Task: estimate the PET-OMAD-S (machine-learned potential) result for In5As2Sb3 (Imm2).
Answer: cell volume per atom 31.9 A^3/atom